We ran HSE on tetragonal intermetallic Mg4LaZn [No. 123] (remark: doubtful) and found that its density of states within about 0.2 eV of the Fermi energy is 0.424 states/eV per atom.
When cubic intermetallic MgRh2Ga [No. 225] is calculated with vdW-DF-C09, the density of states within about 0.2 eV of the Fermi energy is 0.297 states/eV per atom and the mean carrier speed at the Fermi energy is 7.623 10⁵ m/s.
We ran GGA-PBEsol on monoclinic intermetallic Ba2MgIn3 [No. 8] (under an applied pressure of 0.5 GPa) and found that its density of states within about 0.2 eV of the Fermi energy is 0.578 states/eV per atom.
When cubic intermetallic IrCoZnGa [No. 216] is calculated with HSE, the density of states within about 0.2 eV of the Fermi energy is 0.238 states/eV per atom and the mean carrier speed at the Fermi energy is 9.283 10⁵ m/s.
We ran SOGGA11 on tetragonal Cu2SnGeP4 [No. 82] and found that its density of states within about 0.2 eV of the Fermi energy is 0.502 states/eV per atom.
When YTiSi [P4/nmm] is calculated with r2SCAN+rVV10, the density of states within about 0.2 eV of the Fermi energy is 0.963 states/eV per atom.
When LaPdSi [P-6m2] is calculated with BEEF-vdW, the density of states within about 0.2 eV of the Fermi energy is 0.826 states/eV per atom and the mean carrier speed at the Fermi energy is 3.484 10⁵ m/s.
We ran BLYP on Zr3Co2In3 [P-62m] and found that its density of states within about 0.2 eV of the Fermi energy is 0.542 states/eV per atom.
We ran rev-vdW-DF2 on monoclinic Y4PNS2 [No. 10] and found that its density of states within about 0.2 eV of the Fermi energy is 0.295 states/eV per atom.
When orthorhombic PdSe2F [No. 20] (+3% strain along [100], no Poisson relaxation) is calculated with LDA, the density of states within about 0.2 eV of the Fermi energy is 0.528 states/eV per atom.
When YOsGe3 [I4mm] is calculated with PBEsol+SOC, the density of states within about 0.2 eV of the Fermi energy is 0.359 states/eV per atom.
When monoclinic GeSeS [No. 10] (in the SiSeS lattice) is calculated with LDA, the density of states within about 0.2 eV of the Fermi energy is 0.202 states/eV per atom.
We ran MS-B86bl on rhombohedral tantalum boride Ta2B [No. 160] and found that its density of states within about 0.2 eV of the Fermi energy is 0.610 states/eV per atom.
When 1T-VSe2 is calculated with rVV10, the density of states within about 0.2 eV of the Fermi energy is 0.537 states/eV per atom, the mean carrier speed at the Fermi energy is 2.814 10⁵ m/s, the spin polarisation near the Fermi level is 7.11 % and the highest spin moment of any atom is 0.833 Bohr magnetons.
We ran GGA-PBEsol on orthorhombic intermetallic CuAl5 [No. 47] (in the AgAl5 lattice) and found that its density of states within about 0.2 eV of the Fermi energy is 0.361 states/eV per atom, its orientationally averaged unscreened plasma frequency is 9.803 eV and its directionally averaged resistivity–mean free path product is 6.524 10⁻¹⁶ Ω m².
When TiCo2In [Fm-3m] is calculated with WC, the density of states within about 0.2 eV of the Fermi energy is 0.450 states/eV per atom, the mean carrier speed at the Fermi energy is 3.398 10⁵ m/s, the spin polarisation near the Fermi level is 73.83 % and the highest spin moment of any atom is 0.663 Bohr magnetons.
We ran LAK on cubic BaMoO3 ([001] axis strained uniaxially by +1%) and found that its density of states within about 0.2 eV of the Fermi energy is 0.422 states/eV per atom, its strain energy is -0.258 meV/atom and its uniaxial tensile stress (negative in compression) is 0.729 GPa.
When cubic tantalum palladium antimonide Ta6PdSb [No. 200] is calculated with r²SCAN, the density of states within about 0.2 eV of the Fermi energy is 1.365 states/eV per atom.
When tetragonal intermetallic Ru2Ga3 [No. 139] ([100] axis strained uniaxially by +0.75%) is calculated with r2SCAN+D3(BJ)-ATM+SOC, the density of states within about 0.2 eV of the Fermi energy is 0.338 states/eV per atom, the strain energy is 0.562 meV/atom and the uniaxial tensile stress (negative in compression) is 1.744 GPa.
We ran GGA-PBEsol on rhombohedral intermetallic CoPt3Al4 [No. 146] (under an applied pressure of 3 GPa) and found that its density of states within about 0.2 eV of the Fermi energy is 0.596 states/eV per atom.
When rhombohedral titanium silver carbide Ti2Ag2C [No. 166] is calculated with r²SCAN, the density of states within about 0.2 eV of the Fermi energy is 0.464 states/eV per atom, the orientationally averaged unscreened plasma frequency is 2.054 eV, the unscreened plasma energy in the basal plane is 2.034 eV, the unscreened plasma frequency along c is 2.093 eV, the directionally averaged resistivity–mean free path product is 30.10 10⁻¹⁶ Ω m² and the in-plane ρ_0 × λ (⊥ c) is 30.63 10⁻¹⁶ Ω m².
We ran r²SCAN on hexagonal Nb4ZnSiC2 [No. 187] (in the Nb4ZnAlC2 lattice) and found that its density of states within about 0.2 eV of the Fermi energy is 0.535 states/eV per atom.
When trigonal intermetallic PdAg2 [No. 164] is calculated with r²SCAN, the density of states within about 0.2 eV of the Fermi energy is 0.362 states/eV per atom.
When hexagonal intermetallic LaNiGa [No. 187] is calculated with r²SCAN, the density of states within about 0.2 eV of the Fermi energy is 0.741 states/eV per atom and the mean carrier speed at the Fermi energy is 4.331 10⁵ m/s.